CuGeON [No. 26] by Boltzmann equation in the hybrid HSE06 → κ_C/(κ_P + κ_C) at 300 K (phonon BTE, HSE06) 0.46 %, κ_L,max/κ_L,min at 300 K (HSE06, BTE) 1.30, phonon thermal conductivity κ_ph in the direction where it is lowest, from the Boltzmann equation with HSE06 at 300 K 24.96 W/m·K, HSE06 mean relative line width of the phonon modes at 300 K from the Peierls-Boltzmann equation 0.89 %, HSE06 lattice thermal conductivity κ_lat at 300 K, averaged over x, y and z 28.4 W/m·K
ZrAgZn(112̄4) [No. 194] by DFT (r2SCAN) → work function φ 3.97 eV
Y₃AlS₆(221) [No. 36] by DFT (r2SCAN) → specific surface energy 0.62 J/m2
As₃Se₂S [No. 164] by r²SCAN with spin-orbit coupling → E_inv (r2SCAN, negative for inverted bands) -0.14 eV